{"formula": "nickel stannate", "sg": "R3c", "xc": "r2SCAN+U", "bulk elastic modulus [GPa]": 195}
{"formula": "Zr3P2SeI", "sg": "R3m", "xc": "r2SCAN+D4", "bulk elastic modulus [GPa]": 47}
{"formula": "Ca15OsO16", "sg": "Im-3m", "xc": "r2SCAN meta-GGA", "bulk elastic modulus [GPa]": 124}
{"formula": "LiSr4GdAg6(AsO4)6", "sg": "P-1", "xc": "r2SCAN meta-GGA", "bulk elastic modulus [GPa]": 73}
{"formula": "LiAl5Te4", "sg": "I-4", "xc": "r2SCAN+rVV10", "bulk elastic modulus [GPa]": 40}
{"formula": "Ti4TaW5N10", "sg": "Cm", "xc": "r2SCAN meta-GGA", "bulk elastic modulus [GPa]": 357}
{"formula": "cadmium fluorosulfate", "sg": "P-3", "xc": "r2SCAN+D4", "bulk elastic modulus [GPa]": 17}
{"formula": "IrIn3", "sg": "P42/mnm", "xc": "r2SCAN meta-GGA", "bulk elastic modulus [GPa]": 96}
{"formula": "KLiAu", "sg": "P4/nmm", "xc": "GGA-PBEsol", "bulk elastic modulus [GPa]": 16}
{"formula": "LiPa3O8", "sg": "Pm-3m", "xc": "r2SCAN meta-GGA", "bulk elastic modulus [GPa]": 195}
{"formula": "Zr12PdC8Sb8", "sg": "R-3m", "xc": "r2SCAN meta-GGA", "bulk elastic modulus [GPa]": 94}
{"formula": "BiRu2O6", "sg": "P-31m", "xc": "r2SCAN meta-GGA", "bulk elastic modulus [GPa]": 145}
{"formula": "Ti2PbO", "sg": "P63/mmc", "xc": "r2SCAN meta-GGA", "bulk elastic modulus [GPa]": 128}
{"formula": "GeB31CN31", "sg": "R3m", "xc": "r2SCAN meta-GGA", "bulk elastic modulus [GPa]": 379}
{"formula": "NaWO3", "sg": "Pm-3m", "xc": "GGA-PBEsol", "bulk elastic modulus [GPa]": 226}
{"formula": "CoMnV5N7", "sg": "P3m1", "xc": "r2SCAN meta-GGA", "bulk elastic modulus [GPa]": 311}
{"formula": "V5S6", "sg": "P-31c", "xc": "r2SCAN meta-GGA", "bulk elastic modulus [GPa]": 91}
{"formula": "Lu3Ru2Ge3", "sg": "Cmcm", "xc": "r2SCAN meta-GGA", "bulk elastic modulus [GPa]": 120}
{"formula": "Ir2ReO6", "sg": "P42/mnm", "xc": "r2SCAN meta-GGA", "bulk elastic modulus [GPa]": 290}
{"formula": "Ag2Mg29GeO32", "sg": "Cmmm", "xc": "r2SCAN meta-GGA", "bulk elastic modulus [GPa]": 162}
{"formula": "CaSO4", "sg": "P6222", "xc": "r2SCAN+rVV10", "bulk elastic modulus [GPa]": 69, "experimental value": "CaSO4 (anhydrite, Cmcm): bulk modulus = 56.1 GPa (isotropic polycrystal average)"}
{"formula": "Cs8(SH)4(SeH)3F", "sg": "Pm", "xc": "r2SCAN+rVV10", "bulk elastic modulus [GPa]": 15}
{"formula": "CaPbMgWO6", "sg": "P21", "xc": "r2SCAN+rVV10", "bulk elastic modulus [GPa]": 150}
{"formula": "Ru2O5", "sg": "P42/mnm", "xc": "r2SCAN meta-GGA", "bulk elastic modulus [GPa]": 48}